Calculations on MoSSe (Imm2) with PET-OMat-S+D3(BJ) (machine-learned potential) yield a volume of 19 Å³/atom.

Calculations on PdPt3Sr2 (R-3m) with AM05 yield a density of states within about 0.4 eV of the Fermi level of 0.553 states/eV per atom.